Calculated properties

Compound, Symmetry, System, Functional, Volume [Å³ per atom]
N2 Nb1 Zr1, "P-6, hexagonal", -, SevenNet-l3i5 (machine-learned potential), 12
Be1 Hg1 Te4 Zn2, "C2, monoclinic", +2.4% equibiaxial strain in (001), DFT (PBEsol), 29
Mn2 Nb2 Ni1 O8, "C2/c, monoclinic", -, PBE+U, 12
Fe1 Ni1 Pt2, "P4/mmm, tetragonal", -, DFT (PBEsol), 13
AsPN2Cl4, Cm, -, PET-MAD-S 1.6+D3(BJ) (machine-learned potential), 23
Al12 Gd2 Nd1, "Immm, orthorhombic", -, PBE+U, 20
Hf1 O4 Ti1, "I-4m2, tetragonal", +1.5% equibiaxial strain in (110), DFT-LDA, 12
Ge1 O4 Si1, "P21, monoclinic", -, DFT (PBEsol), 15
C1 Nb2 O1, "R-3m, rhombohedral", uniaxial strain ∥ [1-100]: -1%, SevenNet-l3i5 (machine-learned potential), 12
Zr4VC5, R-3m, -, DFT (PBEsol), 12
Al2 Au1 Bi2, "C2/c, monoclinic", -, MACE-MPA-0 (machine-learned potential), 25
Al2 As1 Ga2 Sb3, "R3m, rhombohedral", -0.5% equibiaxial strain in (0001), DFT (PBEsol), 27
Hf1 N2 V1, "P-3m1, trigonal", -, DFT (PBE), 11
Hf1 S6 Zr2, "P-3m1, trigonal", -1.5% equibiaxial strain in (0001), DFT-LDA, 18
As1 P1 Ta2, "P-6m2, hexagonal", -, SevenNet-0 (machine-learned potential), 17
F1 In1, "Pm-3m, cubic", -, vdW-DF-cx, 18